DFT results

compound  symmetry  theory  density of states within about 0.4 eV of the Fermi level [states/eV per atom]
In3Au  Fm-3m, cubic  r2SCAN  0.408
MgAgCu  P4/nmm, tetragonal  SCAN+rVV10  0.270